First-principles data

Crystal & Symmetry & Theory & Result \\
\hline
Mn$_{2}$Na$_{2}$OSe$_{2}$ & I4/mmm & r²SCAN+rVV10 & volume 18.1 Å³ per atom \\
BaTeO3 & P21/m & r²SCAN+rVV10 & bulk modulus K 53 GPa \\